Calculated properties

crystal & space group & theory & result \\
\hline
orthorhombic MnFe5Al6 & No. 65 & r2SCAN & average Bader volume of Mn 14.8 Å³; average Bader volume of Fe 16.0 Å³; average Bader volume of Al 10.1 Å³ \\
trigonal Zn2Mn2Nb2O9 & No. 165 & r2SCAN+U & ab-plane effective electron mass 0.57 mₑ; electron mass parallel to the c-axis 1.1 mₑ \\
K3LiPu2S6 & C2/m & r2SCAN+rVV10 shifted to the HSE06 gap & RI (long-wavelength limit) 2.32; ε∞ 5.39; n at 589 nm 2.77; long-wavelength birefringence 0.318; 589 nm birefringence 0.856; photon energy at which the direct absorption coefficient reaches 1 μm⁻¹ 1.84 eV \\
orthorhombic ScRuSi & - & r2SCAN & average volume per atom 15.9 Å³ per atom \\